Calculated properties

| compound | space group | observed | functional | formation energy from the elements [eV atom⁻¹] |
|---|---|---|---|---|
| CsPbVS4 | P21/m | - | r2SCAN+rVV10 | -1.07 |
| KGe2Cl5 | #140 | - | r2SCAN+rVV10 | -1.32 |
| NiMn(PO4)2 | #11 | - | r2SCAN+U | -2.08 |
| CrThSe3 | #62 | - | r2SCAN meta-GGA | -1.51 |
| AgNb3Se6 | P63/mcm | - | r2SCAN meta-GGA | -0.89 |
| CsBiSn2Br8 | P-1 | - | r2SCAN+rVV10 | -0.99 |
| NaMnZr2F11 | #12 | - | r2SCAN+U | -3.73 |
| HoMn2Si2 | #139 | - | r2SCAN meta-GGA | -0.64 |
| Ba4MgRh2Cu | #187 | - | r2SCAN+rVV10 | -0.16 |
| ZrCo5P2 | #71 | - | r2SCAN meta-GGA | -0.52 |
| CuAu6Al2 | #69 | - | r2SCAN meta-GGA | -0.24 |
| Hf4NiPd | #124 | - | r2SCAN meta-GGA | -0.39 |
| K3NdV2O8 | #11 | - | r2SCAN meta-GGA | -2.79 |
| SrSn2Te3 | #164 | - | r2SCAN+rVV10 | -0.82 |
| FePt6Zn5 | Immm | - | r2SCAN meta-GGA | -0.57 |
| Cu2AgAu9 | #123 | - | r2SCAN meta-GGA | -0.03 |
| HfO2 | #18 | HfO2 (monoclinic, P21/c): formation enthalpy = -1144.7 kJ/mol (298 K) | r2SCAN meta-GGA | -3.72 |
| K5TcO6 | #12 | - | r2SCAN meta-GGA | -1.68 |
| Ca2Ag3GaGe4 | #115 | - | r2SCAN meta-GGA | -0.27 |
| SmCoSb2 | P4/nmm | - | r2SCAN meta-GGA | -0.68 |
| ScNi2Ge3 | #139 | - | r2SCAN meta-GGA | -0.49 |
| Cu2AuSn4 | #166 | - | r2SCAN meta-GGA | -0.01 |
| KMnBi | P4/nmm | - | r2SCAN+rVV10 | -0.40 |
| LaMg4Si2 | #136 | - | r2SCAN meta-GGA | -0.33 |
| RaAgAmS3 | #12 | - | r2SCAN+rVV10 | -1.66 |
| MnPt8 | #139 | - | r2SCAN meta-GGA | -0.24 |
| K3Na3MgCl8 | #166 | - | r2SCAN+rVV10 | -2.21 |
| BaNi3P3 | Pm-3n | - | r2SCAN meta-GGA | -0.72 |
| NbCoP2 | Pnma | - | r2SCAN meta-GGA | -0.78 |
| PdGeTeO6 | #163 | - | r2SCAN meta-GGA | -1.12 |
| Pb2CdRuO6 | #14 | - | r2SCAN meta-GGA | -1.17 |
| ordered NbAs0.5P0.5 | #44 | - | r2SCAN meta-GGA | -0.94 |